crystal & space group & functional & result & experiment \\
\hline
Sb5O7I & P21/c & B3LYP & unit-cell edge length a 7.141 Å; lattice constant b 14.040 Å; unit-cell parameter c 14.163 Å; β 121.24 ° & - \\
spinel Co$_{2}$O$_{4}$Zn & - & HSE06+D3 & unit-cell edge length a 8.006 Å & a = 8.047 Å (spinel) \\